Calculated properties

We ran mBEEF on GeSi7C2 (Imm2) and found that its theoretical bandgap is 0.00 eV.
We ran r²SCAN on trigonal In4B2P5Sb (P3m1) (at the lattice parameters of Ga4B2P5Sb) and found that its theoretical bandgap is 0.00 eV.
When Hg2BeSTe2 (I-4m2) is calculated with HSE12, the theoretical bandgap is 1.17 eV.
When AlBiSe (Pnma) is calculated with evGW0@PBEsol, the theoretical bandgap is 1.15 eV.
When In2Ga3P2Sb3 (R3m) is calculated with r²SCAN, the theoretical bandgap is 0.00 eV.
We ran GGA-PBEsol on orthorhombic Fe2Pd3Pt2Ni (Amm2) (-1.5% uniaxial strain parallel to [010]) and found that its theoretical bandgap is 0.00 eV.
When tetragonal Al7PSb6 (I-4m2) (+1.5% [100] uniaxial strain, lateral dimensions fixed) is calculated with HSE, the theoretical bandgap is 1.36 eV.
When monoclinic Sc4SSeTe4 (Cm) is calculated with HSE06+D3(BJ), the theoretical bandgap is 1.27 eV.
We ran SCAN0 on high-pressure clinoenstatite (MgSiO3) (C2/c) (+1.8% shear strain between [001] and [010]) and found that its theoretical bandgap is 7.82 eV. Experiment gives unstrained MgSiO3 (enstatite, Pbca) a band gap of 8.8 eV (300 K, normal-incidence specular reflectance).
When tetragonal Ni7Al (I4/mmm) is calculated with HSE12 (remark: doubtful: the cell isn't fully relaxed), the theoretical bandgap is 0.00 eV.
When cubic Cd6TiO8 (Fm-3m) (at 2 GPa) is calculated with GGA-PBEsol, the theoretical bandgap is 0.22 eV.
When monoclinic Pb6S2SeTe3 (C2/m) (+1.5% (001) biaxial strain, out-of-plane dimension fixed) is calculated with r²SCAN, the theoretical bandgap is 0.97 eV.